Simulation summary

[HSE] CrPd5P in P4/mmm, neutral P vacancy (V_P), 28-atom host supercell: DOS near E_F (about ±0.4 eV) = 0.325 states/eV per atom, spin polarization around the Fermi energy = 9.32 %, net spin magnetisation per cell = 14.3 Bohr magnetons, maximum spin magnetic moment on a single atom = 3.597 Bohr magnetons
[r²SCAN] Ga2Al2N3P in R3m, (11-20) surface, 6.5 Å film: E_surf = 1.03 J m⁻²
[rVV10] SnGe3S2Se2 in Cm, neutral Ge-on-Sn antisite (3-fold site), 32-atom cell, from the pure elements: E_form = 0.45 eV
[PET-MAD-S 1.6 (machine-learned potential)] TaRhAl2 in P4/mmm: B_0 = 177 GPa
[r2SCAN+SOC] Ca5Sn3H in Fmmm, neutral Ca vacancy (V_Ca) (4-fold site), 36-atom host supercell: DOS near E_F (about ±0.4 eV) = 0.463 states/eV per atom
[HSE] AgZnGaSe3 (010) surface in Cm, slab thickness = 10.0 Å: calculated band-gap energy = 2.31 eV
[HSE] Ta2Ni2GeSi (110) surface in Pmc21, slab thickness = 9.8 Å: E_vac − E_F = 5.14 eV
[r2SCAN+rVV10] Ru7CoAl8 in Cmmm, neutral antisite Co on the Al sublattice (Co_Al) (next to 8 Ru), 32-atom host supercell: DOS near E_F (about ±0.4 eV) = 0.681 states/eV per atom, spin polarization around the Fermi energy = -0.84 %, net spin magnetisation per cell = 3.71 Bohr magnetons, maximum spin magnetic moment on a single atom = 2.192 Bohr magnetons